Simulation summary

C₂Si (112̄0) (space group P3m1), d_slab = 8.8 Å by r²SCAN+rVV10 -> electron affinity χ 4.9 eV